Sr2Mg2HfScAu4 (C222), on the lattice of Sr2Mg2HfScPt4
functional: optPBE-vdW
mean density of states in a window of roughly ±0.2 eV centred on EF: 0.970 states/eV per atom

LiH4WNS4 (I-4)
functional: evGW0@r2SCAN
calculated minimum direct band gap: 4.084 eV

YMgAl (Imma)
functional: r2SCAN meta-GGA
density: 3.419 g/cm³
average nearest-neighbor distance: 3.028 Å
cell length a: 5.698 Å
b-axis length: 5.861 Å
cell length c: 8.155 Å
average distance from the Y site to its 16 nearest neighbors: 3.424 Å

B7P2As3Sb2 (R3m), +3.6% biaxial strain in the (11-20) plane
functional: DFT (PBEsol)
average volume per atom: 15.0 Å3/atom

InAlNSb (R3m)
functional: PET-OMat-S (machine-learned potential)
remark: doubtful: it relaxed to a cell whose proportions differ from the given one's by over 8%
average volume per atom: 20.2 Å3/atom

LiZnNO4 (I-4)
functional: HSE06 hybrid DFT
average volume per atom: 10.4 Å3/atom

MgZr3N (Pmmm), at 8 GPa
functional: OFR2
mean density of states in a window of roughly ±0.2 eV centred on EF: 0.592 states/eV per atom

CuSc2O (R3m), +1.5% biaxial strain in the (0001) plane
functional: DFT-LDA
mean density of states in a window of roughly ±0.2 eV centred on EF: 0.750 states/eV per atom
average electron speed at the Fermi level: 2.405 10⁵ m/s
E_strain: 3.497 meV/atom
average in-plane stress (σxx + σyy)/2 (tensile > 0): 2.912 GPa